β-Si3N4(0001) with 6.0 OH and 6.0 NH per nm², carrying the product of O-H* + Mo(MeCp)(CO)2(NO) → O-Mo(CO)2(NO)* + MeCpH, reaction Mo(CO)2(NO)* + H2 → MoH(CO)2(NO)* + H* (with that H on an atom that held the fragment), 1.50 nm² cell, gas at 10 Pa; transition-state theory on r2SCAN+rVV10 (remark: not checked against measurements; the precursor's own reaction is doubtful; the slab has a lower form; with estimated vibrations); log₁₀ of the Arrhenius prefactor for the surface reaction starting from the adsorbed state, in s⁻¹, at 250 °C 14.2; lg(k/s⁻¹) for the reaction starting from the adsorbed state, 250 °C 2.6
clean TiN(100), bis(ethylcyclopentadienyl)ruthenium adsorbed on a full inhibitor layer of p-toluidine (bound by toluidine → C7H8N* + ½ H2; 5.6 per nm²), slab cell with a surface area of 1.78 nm²; transition-state theory on r2SCAN+rVV10 (remark: not checked against measurements; with estimated vibrations); common logarithm of k_des in s⁻¹ for the molecularly adsorbed species leaving intact at 150 °C 12.8
a-MoO3 with 4.1 OH/nm² (Mo native oxide model), reaction O-H* + MoO2Cl2 → O-MoO2Cl* + HCl at a full inhibitor layer of pyridine (bound by pyridine → C5H4N* + H*; 2.0 per nm²), 10 Pa gas pressure, 1.46 nm² cell; transition-state theory on HSE06-D3(BJ)//r2SCAN+rVV10 (remark: not checked against measurements; from a constrained structure, not a true saddle; one patch of a glass that a learned potential made; with estimated vibrations); log10 of the reaction probability per impingement at T = 400 °C -0.1
aminated m-HfO2(001) with 3.8 bridging NH2/nm² and 3.8 bridging OH/nm², reaction N-H* + HfCl4 → N-HfCl3* + HCl, 10 Pa gas pressure, 1.06 nm² cell; transition-state theory on HSE06-D3(BJ)//r2SCAN+rVV10 (remark: r2SCAN+rVV10 missed its lab check on sticking probabilities; the slab has a lower form; with estimated vibrations); lg(r_net / s⁻¹) per site, competing pathways excluded, T = 150 °C -3.3; lg(r_net / s⁻¹) per site, competing pathways excluded, T = 250 °C -0.3; lg(r_net / s⁻¹) per site, competing pathways excluded, T = 350 °C 1.8; lg(r_net / s⁻¹) per site, competing pathways excluded, T = 450 °C 3.2
pristine W(110), reaction AlMe2(OiPr) → AlMe(OiPr)* + Me* (AlMe2(OiPr) = isopropoxodimethylaluminium) at a full inhibitor layer of butanethiol (bound by BuSH → C4H9S* + ½ H2; 6.1 per nm²), less one molecule per cell,, 10 Pa gas pressure, 1.48 nm² cell; transition-state theory on optB88-vdW//r2SCAN+rVV10 (remark: not checked against measurements; from a constrained structure, not a true saddle; the inhibitors move aside, over an unknown barrier; the reference layer relaxed to a lower form; the top may be a constrained point on the way into the layer; with estimated vibrations); activation energy for reaction out of the adsorbed state from the Arrhenius equation at 250 °C 0.83 eV; lg(k/s⁻¹) for the reaction starting from the adsorbed state, 250 °C 4.1; log kb (base 10, backward reaction, s⁻¹) at 250 °C 6.2; log10 of the one-way (forward) rate per site in s⁻¹ at 250 °C, with no reverse reaction -3.0
pristine Cu(111), reaction Ru(EtCp)2 → C14H17Ru* + H* (by C-H scission; Ru(EtCp)2 = bis(ethylcyclopentadienyl)ruthenium) at a full inhibitor layer of isopropanol (bound by iPrOH → C3H7O* + ½ H2; 3.4 per nm²), less one molecule per cell,, 10 Pa gas pressure, 1.48 nm² cell; transition-state theory on r2SCAN+rVV10 (remark: not checked against measurements; the inhibitors move aside, over an unknown barrier; with estimated vibrations); activation energy for reaction out of the adsorbed state from the Arrhenius equation at 250 °C 1.16 eV; log₁₀ of the Arrhenius prefactor for the surface reaction starting from the adsorbed state, in s⁻¹, at 250 °C 13.9; lg(k/s⁻¹) for the reaction starting from the adsorbed state, 250 °C 2.7; log kb (base 10, backward reaction, s⁻¹) at 250 °C 6.2; log10 of the reaction probability per impingement at T = 250 °C -6.7
a-SiO2 with a surface OH coverage of 4.1 per nm², trimethylgallium adsorbed on a full inhibitor layer of (dimethylamino)trimethylsilane (bound by SiMe3(NMe2) + H* → SiC3H9* + C2H7N; 2.8 per nm²), less one molecule per cell,, 10 Pa gas pressure, 1.45 nm² cell; transition-state theory on r2SCAN+rVV10 (remark: not checked against measurements; one patch of a glass that a learned potential made; the slab has a lower form; with estimated vibrations); log10 of the fractional coverage of physisorbed or chemisorbed intact molecules in equilibrium with the gas at 250 °C, not counting reactions -8.8
bare Mo(110), reaction C4H10N* → C4H9* + HN* at a full inhibitor layer of butylamine (bound by BuNH2 → C4H10N* + ½ H2; 5.9 per nm²), 1.54 nm² cell; transition-state theory on optB88-vdW//r2SCAN+rVV10 (remark: r2SCAN+rVV10 missed its lab check on layers' densities and losses; the products may lie far above their lowest places; the top and products are at different molecules of the layer; with estimated vibrations); log kb (base 10, backward reaction, s⁻¹) at 250 °C -2.7
(0001) surface of ruthenium with all fcc hollow sites occupied by hydrogen atoms, reaction Hf(NMe2)4 → Hf(NMe2)3* + NMe2* (Hf(NMe2)4 = tetrakis(dimethylamido)hafnium), slab cell with a surface area of 1.01 nm²; r2SCAN+rVV10 (remark: not checked against measurements); E(adsorbed products) − E(separated reactants) -0.68 eV
hydroxylated monoclinic ZrO2(-111), with 4.5 bridging OH per nm², tetrakis(dimethylamido)hafnium adsorbed on a full inhibitor layer of acetic acid (bound by AcOH + OH* → C2H3O2* + H2O; 4.5 per nm²), 1.33 nm² cell; rev-vdW-DF2//r2SCAN+rVV10 (remark: not checked against measurements); adsorption energy of the intact molecule, negative when bound -0.64 eV
a-Al2O3 with a surface OH coverage of 7.2 per nm², trimethylindium adsorbed on a full inhibitor layer of (dimethylamino)trimethylsilane (bound by SiMe3(NMe2) + H* → SiC3H9* + C2H7N; 2.7 per nm²), less one molecule per cell,, 10 Pa gas pressure, 1.11 nm² cell; transition-state theory on r2SCAN+rVV10 (remark: not checked against measurements; one patch of a glass that a learned potential made; the slab has a lower form; with estimated vibrations); log10 of the fractional coverage of physisorbed or chemisorbed intact molecules in equilibrium with the gas at 250 °C, not counting reactions -3.2
4H-SiC(0001), with one OH on each top Si atom, reaction O-H* + Hf(MeCp)2Me(OMe) → O-Hf(MeCp)2Me* + MeOH (Hf(MeCp)2Me(OMe) = methoxo(methyl)bis(methylcyclopentadienyl)hafnium), 0.98 nm² cell; ωB97M-V//r2SCAN+rVV10 (remark: r2SCAN+rVV10 missed its lab check on barriers; on the hexagonally stacked one of this polytype's two terraces); activation energy from the adsorbed state 1.55 eV; ETS relative to the separated reactants 0.61 eV
model native oxide of W: a-WO3, 4.1 OH nm⁻², HfCl4 adsorbed on a full inhibitor layer of trimethoxy(propyl)silane (bound by Si(nPr)(OMe)3 + H* → SiC5H13O2* + CH4O; 2.0 per nm²), less one molecule per cell,, 10 Pa gas pressure, 1.46 nm² cell; transition-state theory on r2SCAN+rVV10 (remark: not checked against measurements; one patch of a glass that a learned potential made; with estimated vibrations); log10 of the fractional coverage of physisorbed or chemisorbed intact molecules in equilibrium with the gas at 250 °C, not counting reactions 0.0